{"compound": "Cs2AgInCl6 double perovskite", "space_group": "Fm-3m", "method": "DFT-PBEsol", "highest zone-centre vibration of the computed cell [cm⁻¹]": 275.9}
{"compound": "Cd2ZnMg3S3Se3", "space_group": "#8", "method": "DFT-PBE", "highest zone-centre vibration of the computed cell [cm⁻¹]": 328.0, "energy of mixing from MgZnSSe and MgCdSSe in the R3m structure [meV/atom]": -3.590, "hole mass (harmonic mean over directions) [m_e]": 0.415}
{"compound": "GaInAl2Te4", "space_group": "#23", "method": "PET-MAD-S 1.6 (machine-learned potential)", "highest zone-centre vibration of the computed cell [cm⁻¹]": 325.1}
{"compound": "ordered HgTe0.75Se0.25", "space_group": "#215", "method": "DFT (LDA)", "highest zone-centre vibration of the computed cell [cm⁻¹]": 159.7, "energy of mixing from HgTe and HgSe in the F-43m structure [meV/atom]": 9.051}
{"compound": "rock-salt PbTe", "method": "DFT-r2SCAN", "highest zone-centre vibration of the computed cell [cm⁻¹]": 71.15}
{"compound": "quartz-type GeO2", "method": "rigid-ion Morse (force field)", "highest zone-centre vibration of the computed cell [cm⁻¹]": 1041}
{"compound": "Si", "space_group": "#63", "method": "DFT-r2SCAN", "highest zone-centre vibration of the computed cell [cm⁻¹]": 513.9}
{"compound": "ordered AlAs0.5P0.5", "space_group": "#115", "method": "DFT-PBE", "highest zone-centre vibration of the computed cell [cm⁻¹]": 402.8, "energy of mixing from AlAs and AlP in the F-43m structure [meV/atom]": 8.086}
{"compound": "ordered Mo0.5W0.5O3", "space_group": "#99", "method": "DFT-PBEsol", "highest zone-centre vibration of the computed cell [cm⁻¹]": 1015}
{"compound": "ordered InSb0.5As0.5", "space_group": "#115", "method": "DFT-PBE", "highest zone-centre vibration of the computed cell [cm⁻¹]": 186.6, "energy of mixing from InAs and InSb in the F-43m structure [meV/atom]": 20.91}
{"compound": "Mo2W2Ta2As5P", "space_group": "#8", "method": "SevenNet-l3i5 (machine-learned potential)", "highest zone-centre vibration of the computed cell [cm⁻¹]": 317.6, "energy of mixing from TaWMoP3 and TaWMoAs3 in the Amm2 structure [meV/atom]": 15.74}
{"compound": "TaAlMg2O6", "space_group": "#225", "method": "DFT-PBE", "highest zone-centre vibration of the computed cell [cm⁻¹]": 941.8}
{"compound": "Ti2ZrHfSr4O12", "space_group": "#25", "method": "DFT-PBEsol", "highest zone-centre vibration of the computed cell [cm⁻¹]": 882.7}
{"compound": "AlBP2", "space_group": "#115", "method": "DFT-PBEsol", "highest zone-centre vibration of the computed cell [cm⁻¹]": 665.6}
{"compound": "SnMgSiO5", "space_group": "#38", "method": "DFT-PBE", "highest zone-centre vibration of the computed cell [cm⁻¹]": 824.2}
{"compound": "Ga2AlInPAs3", "space_group": "#6", "method": "DFT-PBEsol", "highest zone-centre vibration of the computed cell [cm⁻¹]": 402.7, "energy of mixing from InGa3PAs3 and InAl3PAs3 in the Pm structure [meV/atom]": -3.087}
{"compound": "SbP", "space_group": "#4", "method": "PBE+D3(BJ)", "highest zone-centre vibration of the computed cell [cm⁻¹]": 290.5}
{"compound": "Ge4BiSb3Se10", "space_group": "#6", "method": "PET-OMat-S (machine-learned potential)", "highest zone-centre vibration of the computed cell [cm⁻¹]": 203.4, "energy of mixing from Ge2Sb2Se5 and Ge2Bi2Se5 in the Cm structure [meV/atom]": 0.678}
{"compound": "BiY3O4SeS", "space_group": "#38", "method": "MACE-MPA-0 (machine-learned potential)", "highest zone-centre vibration of the computed cell [cm⁻¹]": 565.5}
{"compound": "Cd4S3Se", "space_group": "Amm2", "method": "DFT-PBE", "highest zone-centre vibration of the computed cell [cm⁻¹]": 271.9}
{"compound": "Pt2SeS3", "system": "sheet", "method": "DFT-PBE", "highest zone-centre vibration of the computed cell [cm⁻¹]": 333.4}
{"compound": "Sn5SiGe6", "space_group": "#157", "method": "DFT-PBE", "highest zone-centre vibration of the computed cell [cm⁻¹]": 340.4, "energy of mixing from SiGe and SnGe in the P63mc structure [meV/atom]": 10.82}
{"compound": "ZrHf3Sr2Ba2O12", "space_group": "#99", "method": "MACE-MPA-0+D3(BJ) (machine-learned potential)", "highest zone-centre vibration of the computed cell [cm⁻¹]": 817.9}
{"compound": "Li4TeSeO8", "space_group": "#38", "method": "SevenNet-0 (machine-learned potential)", "highest zone-centre vibration of the computed cell [cm⁻¹]": 801.1, "energy of mixing from Li2SeO4 and Li2TeO4 in the Cmcm structure [meV/atom]": 7.094}
{"compound": "xenotime-type LaPO4", "method": "DFT-PBEsol", "highest zone-centre vibration of the computed cell [cm⁻¹]": 998.4}
{"compound": "cubic GeTe", "space_group": "#225", "method": "DFT-PBE", "highest zone-centre vibration of the computed cell [cm⁻¹]": 78.85}
{"compound": "ordered Sn0.25Ge0.5Si0.25", "space_group": "#24", "method": "PET-OMat-S (machine-learned potential)", "highest zone-centre vibration of the computed cell [cm⁻¹]": 357.3, "energy of mixing from Ge3Si and Sn3Si in the P-4m2 structure [meV/atom]": 19.05}
{"compound": "Sn2Mg2SiGeO10", "space_group": "#8", "method": "SevenNet-0 (machine-learned potential)", "highest zone-centre vibration of the computed cell [cm⁻¹]": 797.8}
{"compound": "Hf4C3N", "space_group": "#221", "method": "PET-OMAD-S (machine-learned potential)", "highest zone-centre vibration of the computed cell [cm⁻¹]": 577.6, "energy of mixing from HfC and HfN in the Fm-3m structure [meV/atom]": -65.21}
{"compound": "ordered BeSe0.5S0.5", "space_group": "#115", "method": "DFT-PBEsol", "highest zone-centre vibration of the computed cell [cm⁻¹]": 643.0, "energy of mixing from BeSe and BeS in the F-43m structure [meV/atom]": 14.93}
{"compound": "Zr2Hf2Si4SeS3", "space_group": "#107", "method": "DFT-PBE", "highest zone-centre vibration of the computed cell [cm⁻¹]": 400.2, "energy of mixing from HfZrSi2S2 and HfZrSi2Se2 in the P4mm structure [meV/atom]": 11.21}
{"compound": "BaS3", "space_group": "#113", "method": "DFT-r2SCAN", "highest zone-centre vibration of the computed cell [cm⁻¹]": 469.5}